First-principles data

compound & symmetry & case & functional & remark & result & experiment \\
\hline
Zr2Ta5In intermetallic & P4/mmm, #123 & - & PBEsol with the coupling to phonons & - & Sommerfeld constant γ 45.31 mJ/(mol K²) & - \\
PbBiOF3 & Pmm2, #25 & - & r²SCAN+rVV10 & - & mean atomic volume 15.9 A^3/atom & - \\
cesium uranium oxide (Cs2U2O7) & C2/m, #12 & gap: HSE06, wavelength: 589, thickness: 500 & PBEsol with independent particles and HSE06's gap & - & ε∞ (IPA) 3.79 & - \\
potassium bismuth titanium oxide (KBiTi2O6) & I4mm, #107 & - & HSE06 hybrid DFT & - & calculated smallest direct gap 4.18 eV & K0.5Bi0.5TiO3 (alloy, P4mm): optical gap = 3.01 eV (ceramic, direct, UV-visible) \\
TiNbB2F2 & P3m1, #156 & - & r²SCAN+rVV10 & - & magnetic moment per atom 0.00 μB/atom & - \\
LiYPd2Bi2 intermetallic & P63/mmc, #194 & - & r2SCAN meta-GGA & - & mean atomic volume 21.6 A^3/atom & - \\
Pt2Pb intermetallic & I-42d, #122 & - & r²SCAN+rVV10 & - & magnetic moment per atom 0.00 μB/atom & - \\
KAgTe & P4/nmm & - & r²SCAN+rVV10 & - & calculated EP at the smallest direct gap 3.74 eV; calculated optical absorption edge minus bandgap 0.09 eV & - \\
nickel indium lead sulfide (Ni3InPbS2) & R-3m, #166 & - & DFT (PBEsol) & - & magnetic moment per atom 0.00 μB/atom & - \\
KCeNi2As2 & P-3m1 & - & r2SCAN meta-GGA & - & formation energy per atom -0.77 eV atom⁻¹ & - \\
scandium phosphide (Sc3P) & Pnma, #62 & - & PBEsol, quasi-harmonic to first order & - & average linear thermal expansion coefficient from 300 to 1000 K calculated with PBEsol 11.2 ppm/°C; direction-averaged linear CTE at room temperature from PBEsol 10.3 ppm/°C; average Grüneisen parameter at room temperature (PBEsol) 1.20; (∂P/∂T)_V at room temperature from PBEsol 2.36 MPa/K & - \\
lutetium titanium niobium oxide (LuTiNbO6) & Cm, #8 & - & HSE06 hybrid DFT & - & mean atomic volume 12.6 A^3/atom & - \\
ordered TlBr0.5Cl0.5 & Fm-3m, #225 & - & r²SCAN+rVV10 & - & formation energy per atom -1.08 eV atom⁻¹ & - \\
Ca2MnCdSb2F2 & P-4m2, #115 & - & HSE06 hybrid DFT & - & calculated energy gap 1.34 eV & - \\
LaOBr & P4/nmm, #129 & - & r²SCAN+D4 & without LO-TO splitting & highest optical phonon frequency at Γ 453 1/cm & - \\
TiSb2O6 & R3 & - & r²SCAN+rVV10 & - & mean atomic volume 13.4 A^3/atom & - \\